First-principles data

GGA-PBEsol predicts that La₂Ni₂O₅ in #15 (remark: doubtful) has a volume of 12.1 Å³/atom.
r²SCAN gives Sc₅SiTe₄ in #87 (+4.5% biaxial strain in the (001) plane) a volume of 26.5 Å³/atom.
GGA-PBEsol predicts that OSr in #194 (-2% biaxial strain in the (11-20) plane) has a hole mass (harmonic mean over directions) of 0.752 m_e, a median energy of the optical transitions of 8.345 eV, an energy relative to the unstrained cell of 8.516 meV/atom and a mean in-plane stress, positive in tension of -3.982 GPa.
GGA-PBEsol predicts that Hg₃S₂Te in #9 (P1 order) (remark: doubtful: it relaxed to a cell whose proportions differ from the given one's by over 8%) has a formation energy of -0.15 eV/atom.